Computed values

When polar orthorhombic (Pca21) ZrO2 with Gd on 6.25% of the cation sites and Nb on 6.25% of the cation sites (cell and ions relaxed to zero stress, single Zr28Gd2Nb2O64 SQS cell) is calculated with HSE06 on r²SCAN+rVV10 geometries (remark: not checked against measurements; 4f levels left out), the computed energy gap (counting any defect levels) is 4.68 eV. We ran optB88-vdW//rev-vdW-DF2 on the dissociation of adsorbed C2H4 into adsorbed CH2CH and H on Ru(10-11) (remark: the same calculation in rev-vdW-DF2 missed its lab check) and found that its activation energy from the adsorbed reactant is 0.41 eV and its transition-state energy referenced to the vapor-phase reactant is -1.10 eV. We ran LDA on r²SCAN+rVV10 geometries on Hf_Ga at the 180° (21-30) domain wall in wurtzite GaN (IDB* with kinks 2.5 u.c. apart, migration step = shift of the existing kinks, q = +1, A_wall = 87 Å² per defect) (remark: not checked against measurements; uncorrected for its images' field, which can attract the wall) and found that its activation energy for the domain wall to step through the defect (easier direction) is 0.800 eV, its domain-wall step barrier through the defect, harder direction is 0.805 eV, its maximum cumulative energy rise as the domain wall passes the defect, easier direction is 1.287 eV and its overall energy barrier for the domain wall to pass the defect, harder direction is 1.311 eV. When an N atom (in a molecule with no bond to the surface; bonded to H, C and N; donating an H bond to O) of intact adsorbed 1,2,4-triazole on SiO2 (amorphous, Si-CH3 coverage 4.1 nm⁻²) (adsorbed at a surface density of 0.69 × 10¹⁴ per cm²) is calculated with r²SCAN on r²SCAN+rVV10 geometries (remark: one small patch, and a learned potential made the glass), the Bader charge on N in the ground state is -0.91 e, the Bader charge of N with the core hole (hole charge included) is -1.02 e and the adsorbate's uptake of Bader electrons in response to core ionisation (overstates the charge transfer) is 0.10. When cyclo[C(CH)CHCHCHCHCH]* → cyclo[C(C)CHCHCHCHCH]* + H* on Mo(110) is calculated with harmonic transition-state theory on rev-vdW-DF2 (remark: this method missed its lab check on barriers), the log10 of the rate constant of the forward reaction in s⁻¹ at 200 °C is 8.1, the log10 of the rate constant of the forward reaction in s⁻¹ at 300 °C is 9.0, the log10 of the rate constant of the forward reaction in s⁻¹ at 400 °C is 9.7 and the log10 k_b (s⁻¹ per site, unit coverages) at 300 °C is 5.9. When the ligand transfer F* + BCl3 → Cl* + BFCl2, which hands Cl to a top Zn atom (originally bonded to 5 F) on ZnF2(110) (1.65 nm² cell) is calculated with HSE06-D3(BJ)//r²SCAN+rVV10 (remark: not checked against measurements), the reactant adsorption energy before reaction (negative means binding) is -1.25 eV and the ΔE_rxn (separated reactants → separated products) is -0.84 eV. When the gas-phase ion-pair formation e⁻ + GaEtCl2 → GaCl2⁻ + C2H5⁺ + e⁻ is calculated with ωB97M-V//ωB97X-D3(BJ) (remark: not checked against measurements), the thermodynamic energy threshold E_thr at 0 K is 7.90 eV. When wurtzite AlN alloyed with Zn and Si at 16.7% and 16.7% of the cation sites, respectively ((0001) growth plane, +1% biaxial strain, disorder represented by a single quasi-random Al32Zn8Si8N48 supercell) is calculated with GGA-PBEsol (remark: the same calculation in r2SCAN+rVV10 missed its lab check), the ordinary component of the high-frequency dielectric tensor, E ⊥ c is 4.89 and the ε∞ (E ∥ c) is 5.09. When an In atom (bonded to 5 O; 3.21 Å from the defect) at interstitial H (charge -1; as H on metal; nearest metals Ga at 1.6 Å, In at 2.3 Å, Zn at 2.7 Å, Ga at 3.0 Å and Ga at 3.0 Å) in low-density a-InGaZnO4 (ρ = 4.75 g/cm³) is calculated with r²SCAN (remark: such values missed their lab check, which had only other elements; a learned potential made the glass; usually not the lowest form at this charge; includes a lasting rearrangement of the glass), the quadrupole coupling constant C_Q of ¹¹⁵In is -139 MHz and the η (EFG) is 0.67. When the reaction Si2H6(g) + H* → SiH3* + SiH4(g) (exchange with a surface group; the molecule's Si atom gives one of its own H atoms to the leaving group, and takes the surface's) at a surface Si atom on fully strained Si0.5Ge0.5(001)-(2×1) on the Si lattice, H-covered, in-plane strain −2.0% (2.36 nm² surface cell) is calculated with r²SCAN+rVV10 (remark: not checked against measurements; one random arrangement of the alloy), the activation energy from the adsorbed state is 1.86 eV, the E_TS relative to separated reactants is 1.51 eV, the reverse barrier from the adsorbed products is 1.96 eV and the max(E_j − E_i) over all states i and later states j of the reaction path, including the desorbed state is 1.86 eV. We ran HSE06 at r²SCAN's lattice on a nearest-neighbor F_{C}–B_{Si} pair in 4H-SiC (4H host, defect with charge +2 and Cs point-group symmetry) and found that its average B–C bond length over 3 bonds to the defect B is 1.632 Å and its average F–Si bond length over 2 bonds to the defect F is 1.935 Å. When the reaction GeCl2(g) → GeCl2* (addition to dangling bonds; the Ge atom bridges the two sites) at the two atoms of one dimer (bare Si and bare Si) on otherwise H-covered Si(001)-2×1 (2.36 nm² cell) is calculated with RPBE//r²SCAN+rVV10 (remark: r2SCAN+rVV10 missed its lab check on barriers; a barrierless path may exist; a lower path may exist), the activation energy from the adsorbed state is 1.23 eV, the E_TS relative to separated reactants is -0.25 eV and the ΔE‡_rev is 0.69 eV.